Calculated properties

[PET-OMat-S (machine-learned potential)] HfGe3Si2N8 in No. 160, neutral Si monovacancy (V_Si) (6-fold site), 28-atom supercell, referenced to the pure elements: E_f = 8.84 eV
[AM05] Rh3NiAl6 in No. 156: density of states N(E) averaged over approximately E_F ± 0.4 eV = 0.471 states/eV per atom
[HSE03] MgNiIn in No. 62, (010) surface plane, 8.6 Å slab: vacuum work function = 4.01 eV
[PET-OMat-S+D3(BJ) (machine-learned potential)] Sc2STe2 in No. 8, 2D sheet, 2 layers thick: cleaving energy = 0.42 J/m²
[DFT (LDA)] Sn4PtS8Se2 in No. 156 (remark: doubtful: it includes the strain energy of another functional's geometry): enthalpy of formation = -0.48 eV per atom
[DFT-PBEsol] Sc2Pd in No. 227: enthalpy of formation = -0.66 eV per atom
[DFT-r2SCAN] Mg2HfPd9 in No. 123, Mg-site In (In_Mg), 1 out of 4: length of lattice vector a = 3.961 Å, cell length c = 11.90 Å, ⟨d_NN⟩ (dopant site, 12-fold coordination) = 2.819 Å, ΔV_atom/V_atom = 0.890 %
[DFT-r2SCAN] CrRu3 in P-6m2: length of lattice vector a = 2.678 Å, cell length c = 8.414 Å